Simulation summary

formula; case; functional; remark; trap energy ET − EV for the +5/+4 transition, with respect to the a-InGaZnO4 valence band [eV]
O vacancy with 2 neighboring O replaced by 2 N, near the a-SiO2/a-InGaZnO4 interface; 0.8 Å into the amorphous InGaZnO4 from interface 1; HISS; "one site in one model; one charge is only metastable; involves a charge at which two N have bonded as N2 or its anion; includes a wider rearrangement of the stack; an unsure charge correction; the same calculation in HSE06 missed its lab check"; 3.57